Calculations on orthorhombic PdPt3Si2 (C222) with DFT (PBE) yield a bulk elastic modulus of 194 GPa.
With DFT (r2SCAN), we obtain for the (11-20) surface of Ga2Al3As5 (Cm) (8.0 Å film) a calculated energy gap of 1.42 eV.
With DFT (PBEsol), we obtain for a two-dimensional (2D) nanosheet of ordered MoSe0.25S0.75Te a calculated energy gap of 1.23 eV.
Calculations on a (111)-oriented cubic LiPd3 surface (Pm-3m) (film thickness 4.5 Å) with DFT (PBE) yield a γ_surf of 1.19 J/m2.
With PBE+D3(BJ), we obtain for a two-dimensional (2D) nanosheet of monoclinic ordered Hf0.8Ti0.2S2 (C2/m) (layer count 1) a mean NN distance of 2.500 angstrom, a separation of the outermost nuclei along the surface normal of 2.960 angstrom, a lattice parameter a of 3.573 angstrom and a cell parameter along the b axis of 30.85 angstrom.
Calculations on a (001)-oriented monoclinic ordered TiSi0.5Ge1.5 surface (P2/c) (film thickness 8.7 Å) with DFT (PBEsol) yield a γ_surf of 1.81 J/m2.
With DFT (LDA), we obtain for the (11-20) surface of Li2NbBiO6 (R-3) (5.3 Å film) (remark: doubtful: it includes the strain energy of another functional's geometry) a γ_surf of 1.14 J/m2.
Calculations on a (10-10)-oriented trigonal N3Ti2Zr surface (P-3m1) (film thickness 10.6 Å) with DFT (r2SCAN) yield a work function φ of 4.02 eV.
Calculations on the (11-20) surface of TaP (P-6m2) (9.9 Å film) with DFT (PBEsol) yield a work function φ of 4.22 eV.
Calculations on hexagonal AgAu2Sn (P-6m2) with PET-OMat-S (machine-learned potential) yield an average volume per atom of 22.5 Å^3/atom.
Calculations on B1 scandium monophosphide with DFT (r2SCAN) yield a DOS near EF (about ±0.4 eV) of 0.109 states/eV per atom.
With DFT (r2SCAN), we obtain for As_Ge in orthorhombic ordered Ge0.25Si0.75 (Fmm2) (1 out of 8) (remark: doubtful: it includes the strain energy of another functional's geometry) a ΔE_sub of 0.36 eV.
With DFT (PBE), we obtain for a (11-20)-oriented trigonal AlAs3Ga2 surface (P3m1) (film thickness 4.1 Å) a calculated direct band gap of 1.792 eV.
With DFT (LDA), we obtain for rhombohedral BiHf2LiO6 (R3) an average volume per atom of 12.4 Å^3/atom.
With DFT (LDA), we obtain for Zn substituting for Au in K3Au3Sb2 (R-3m) (1 in 12) (remark: doubtful: it includes the strain energy of another functional's geometry) a ΔE_sub of 0.54 eV.
Calculations on the (110) surface of MoRu (Pm-3m) (11.0 Å film) with r2SCAN+D3(BJ)-ATM (remark: doubtful: the cells may differ in a second way, such as a distortion that only some of them made, so their differences needn't come from the stated change) yield a γ_surf of 2.17 J/m2.
Calculations on S_Cl (6-fold site) in tetragonal Ag6Cl8Mg (I4/mmm) (1 out of 16) with MACE-MPA-0 (machine-learned potential) yield a ΔE_sub of 1.25 eV.
Calculations on a (11-20)-oriented trigonal Al3As2P surface (P3m1) (film thickness 10.0 Å) with PBE+D3(BJ) yield an ionization energy of 5.43 eV.
With PET-MAD-S 1.6 (machine-learned potential), we obtain for neutral V_Ge (site 2 of 6) in trigonal ordered Ge0.75Si0.25 (P3m1) (32-atom host supercell, Ge-rich regime) an energy of formation of 2.58 eV.
With r2SCAN+rVV10, we obtain for a (010)-oriented monoclinic AsB2N surface (C2/m) (film thickness 3.9 Å) a DOS near EF (about ±0.2 eV) of 0.212 states/eV per atom.
With PET-OMat-S (machine-learned potential), we obtain for a (11-20) slab of rhombohedral barium fluorogermanate (BaGeF6) (R-3m) (film thickness 3.7 Å) a γ_surf of 0.26 J/m2.
With PET-OMAD-S (machine-learned potential), we obtain for monoclinic ordered CdSnAs0.5P1.5 (C2) an average volume per atom of 25.7 Å^3/atom.
Calculations on a sheet of Sn2TeSSe2 (P2/m) (2 layers) with r2SCAN+D3(BJ) yield a work function φ of 5.54 eV.
Calculations on rhombohedral CdMgO6Zn4 (R3) with MACE-MPA-0 (machine-learned potential) yield a G_VRH of 33.74 GPa, a Young's modulus E in the Hill approximation of 92.13 GPa, an elastic stiffness coefficient c11 of 162.0 GPa, an elastic stiffness coefficient c12 of 96.07 GPa, an elastic stiffness coefficient c13 of 84.45 GPa and an elastic stiffness coefficient c33 of 170.5 GPa.